At the r²SCAN level, Sr2Ni4BiSb3 (P-4m2) shows a cell volume per atom of 21.2 Å³/atom.
According to r2SCAN+rVV10, LaSnSb2 (P4/nmm) has an electronic density of states at the Fermi level N(EF) of 0.54 per eV per atom.
According to r2SCAN+rVV10, Mn3PSe8 (R-3m) has a magnetization M of 0.00 μB per atom.
According to r²SCAN, Na3CeSb2S6 (C2/m) has a ΔE to next VB (same spin) of 1.10 eV and an energy distance to the opposite-spin VBM of 1.10 eV.
At the r2SCAN+U level, VO2 (vanadium dioxide) (Cc) shows a NV (300 K) of 1.7e+20 cm^-3, a ΔE to next VB (same spin) of 0.00 eV and an energy distance to the opposite-spin VBM of 1.68 eV.
According to r2SCAN shifted to the HSE06 gap, Ba2EuV2O8 (R-3m) has a long-wavelength limit of the optical refractive index n∞ of 2.07, an ε∞ of 4.28, a real part of the complex refractive index at 589 nm of 2.46, a static electronic birefringence of 0.065, an optical anisotropy Δn (589 nm) of 0.256 and a photon energy hν at the 1 per micron onset of direct absorption of 1.92 eV.
According to r²SCAN, MgIn3Sn (P21/c) has a N(EF) with SOC of 0.40 per eV per atom.
According to r²SCAN, Sr6ZrO8 (Fm-3m) has a bulk-to-shear modulus ratio of 1.59, a longitudinal wave speed cL of 6.01 km/s, a transverse elastic wave velocity vt of 3.52 km/s, a mean sound velocity vm of 3.90 km/s, a ΘD of 448 K and a κph,min of 1.1 W/mK.
At the r2SCAN+rVV10 level, Hg11Ga4As4Br16 (C2/m) shows an average Bader charge of Hg of 0.28 e, an average Bader charge of Ga of 1.39 e, an average Bader charge of As of -0.04 e and an average Bader charge of Br of -0.53 e.
At the r2SCAN shifted to the HSE06 gap level, Sr2PO3N (Pnma) shows a long-wavelength limit of the optical refractive index n∞ of 1.81, an ε∞ of 3.29, a real part of the complex refractive index at 589 nm of 1.84, a static electronic birefringence of 0.031, an optical anisotropy Δn (589 nm) of 0.033 and a νd of 49.
According to r²SCAN, Y2MgRu5Si2 (P4/mbm) has a per-atom electron population of the occupied Y(4d) states of 2.1, a DOS-weighted average of E − EF over occupied Y 4d states of -2.27 eV, a per-atom electron population of the occupied Ru(4d) states of 7.6, a DOS-weighted average of E − EF over occupied Ru 4d states of -1.91 eV, a per-atom electron population of the occupied Si(3p) states of 2.6 and a DOS-weighted average of E − EF over occupied Si 3p states of -3.87 eV.
At the r2SCAN+rVV10 level, C17H13CuN3O6 (C2) shows a cell volume per atom of 9.4 Å³/atom.
At the r2SCAN+rVV10 shifted to the HSE06 gap level, Cs5IF4 (C2/m) shows a long-wavelength limit of the optical refractive index n∞ of 1.61, an ε∞ of 2.61, a real part of the complex refractive index at 589 nm of 1.64, a static electronic birefringence of 0.029, an optical anisotropy Δn (589 nm) of 0.032 and a νd of 42.
According to r²SCAN, NiPdRhS4 (Imma) has a calculated band gap of 0.00 eV.
According to r2SCAN+U, ZnNiFe4O8 (R3m) has a m*_DOS (electrons) of 3.1 m₀, an effective DOS Nc (T = 300 K) of 1.4e+20 cm^-3, an E(next same-spin CB) − E(lowest CB) of 0.00 eV, an E_CBM(opposite spin) − E_CBM of 0.47 eV, a hole effective mass mp* of 7.2 m₀ and a hole DOS effective mass of 15 m₀.
At the r²SCAN level, Cs2RbInF6 (Fm-3m) shows a m*_DOS (electrons) of 0.51 m₀, an effective DOS Nc (T = 300 K) of 9.1e+18 cm^-3, a CB1–CB2 separation of 2.08 eV, a hole effective mass mp* of 2.6 m₀, a hole DOS effective mass of 16 m₀ and a NV (300 K) of 1.7e+21 cm^-3.
According to r²SCAN, Ag3Au2Bi2 (C2/m) has an optical reflectivity R at 450 nm of 62 %, an optical reflectivity R at 550 nm of 65 %, an optical reflectivity R at 633 nm of 67 % and an optical reflectivity R at 650 nm of 68 %.
At the HSE level, K3MnO3 (P21/c) shows a highest Mn on-site moment magnitude within atom-centered spheres of 3.11 μ_B.
According to r²SCAN, AgInSn2 (R3m) has an Ag 4d contribution to N(EF) in states per eV per Ag atom of 0.076, an In 5s contribution to N(EF) in states per eV per In atom of 0.094, an In 5p contribution to N(EF) in states per eV per In atom of 0.32, a Sn 5s contribution to N(EF) in states per eV per Sn atom of 0.096 and a Sn 5p contribution to N(EF) in states per eV per Sn atom of 0.51.
At the r2SCAN+rVV10 level, Cs2Ag2HfS4 (C222) shows a hole effective mass along the a axis of 0.62 m₀ and a m*h,∥c of 0.70 m₀.
At the r2SCAN+rVV10 level, C7H10CuN2O6 (P-1) shows a hole effective mass along a direction 14° from [110] of 5.2 m₀, a hole effective mass along a direction 22° from [011] of 8.0 m₀ and a hole effective mass along a direction 23° from [1−11] of 38 m₀.
According to r²SCAN, ordered SrZn2Ge1.5Si0.5 (P-4m2) has an average Bader charge of Sr of 1.39 e, an average Bader charge of Zn of 0.07 e, an average Bader charge of Ge of -0.83 e and an average Bader charge of Si of -0.54 e.
At the r2SCAN shifted to the HSE06 gap level, PbCeV2O8 (I-4m2) shows a calculated absorption onset energy minus bandgap of 0.17 eV, a photon energy hν at the 10 per micron onset of direct absorption of 2.07 eV, an absorption coefficient at 589 nm from direct transitions of 11 per μm and a theoretical maximum power conversion efficiency of a 0.5 μm thick solar cell from direct absorption of 23.1 %.
At the r2SCAN+rVV10 level, the Mössbauer hyperfine parameters of 121Sb in La2SnSb4 (P-4m2) shows an average Mössbauer isomer shift (IS) referenced to InSb of -0.42 mm/s.